[rev-vdW-DF2] MoCl4 on Cl-precovered Mo(110) (5.3 Cl/nm²), supercell area of 1.12 nm² (remark: the layer rearranges into a higher form than its reference, and a lower one may exist; it may split as it lands): Bader charge on the adsorbate (net) = -1.20 e, change in surface work function after adsorption = 0.19 eV, ω_max of the adsorbate (harmonic) = 291 1/cm